First-principles data

Q: What does HSE06 give for interstitial H (H_{i}) in alpha-tin monoxide in P4/nmm (remark: this charge state isn't settled)?
A: The distance from the H atom to its nearest neighbour, Sn (charge +1) is 1.71 Å.

Q: What does r2SCAN give for a H atom occupying an O lattice site (HO) in ordered inverse spinel zinc orthostannate in P4_122 (on the 8d site with 3 Zn + 1 Sn neighbours at a mean 2.04 Å)?
A: The distance from the H atom to its nearest neighbour, Sn (charge +1) is 1.92 Å and the displacement of the H atom from the lattice site (charge +1) is 0.27 Å.